We ran HSE06 on the (100) orthorhombic Ag3PTe4 surface (space group #31) (8.7 Å film) and found that its VBM depth below vacuum is 4.86 eV.
When the (010) monoclinic CaBiO2Cl surface (space group #11) (8.2 Å film) is calculated with r²SCAN+D4+SOC, the VBM depth below vacuum is 6.10 eV.